Calculated properties

* scheelite-type zirconium(IV) silicate, neutral Si on the Zr site, 24-atom simulation cell: HSE06@PBE calculated widest gap near the Fermi level 4.902 eV, calculated gap between filled and empty levels 4.902 eV [measured: undoped ZrSiO4 (body-centred tetragonal, I41/amd): band gap 6.5 eV (approximate)]
* magnesium indium aluminum oxide (MgInAlO$_4$) (R3m), Pb replacing Al, sublattice concentration 1/4: HSEsol (remark: doubtful: the moment doesn't fit the electron count, so bands are partly filled on this k-mesh) calculated widest gap near the Fermi level 1.745 eV, calculated gap between filled and empty levels 0.000 eV, net spin moment of the cell 0.731 μB, largest spin moment on one atom 0.190 μB
* ordered GaAl$_{0.5}$In$_{0.5}$O$_3$ (R3): PBE+D3 calculated widest gap near the Fermi level 2.627 eV, calculated gap between filled and empty levels 2.627 eV
* orthorhombic BaCl2 (Pnma), neutral Cl vacancy (12-fold site), 24-atom cell: PBE calculated widest gap near the Fermi level 3.984 eV, calculated gap between filled and empty levels 0.536 eV
* ordered Sn$_{0.25}$Ge$_{0.75}$Se$_2$ (P$\bar{4}$): HSEsol calculated widest gap near the Fermi level 2.209 eV, calculated gap between filled and empty levels 2.209 eV
* 2H-WS2 (P63/mmc): r2SCAN+rVV10 calculated widest gap near the Fermi level 1.106 eV, calculated gap between filled and empty levels 1.106 eV [measured: band gap 1.35 eV (indirect, bulk)]
* ZnSiN$_2$ (zinc silicon nitride) (P3m1), neutral N-site vacancy (next to 1 Si), 36-atom simulation cell: PBE calculated widest gap near the Fermi level 0.569 eV, calculated gap between filled and empty levels 0.146 eV
* ordered Sn$_{1.5}$Ge$_{1.5}$N$_4$ (P$\bar{6}$): PBE calculated widest gap near the Fermi level 0.555 eV, calculated gap between filled and empty levels 0.555 eV
* Sc2AlN3 (I4/mmm), neutral Al-on-Sc antisite, 30-atom cell: HSE06 calculated widest gap near the Fermi level 1.568 eV, calculated gap between filled and empty levels 1.568 eV
* t-hafnium(IV) oxide, Ta replacing Hf, sublattice concentration 1/8: PBEsol calculated widest gap near the Fermi level 3.888 eV, calculated gap between filled and empty levels 0.000 eV [measured: undoped HfO2 (monoclinic, P21/c): band gap 5.7 eV]
* Sc2GaAlO6 (R3), Pb substituting for Sc (site 1 of 2), 1 in 8: PBE calculated widest gap near the Fermi level 1.854 eV, calculated gap between filled and empty levels 0.166 eV
* ordered Ge$_{0.5}$Si$_{0.5}$O$_2$ (P2$_1$), neutral Si-site vacancy, 24-atom simulation cell: HSE06@PBE (remark: doubtful) calculated widest gap near the Fermi level 2.415 eV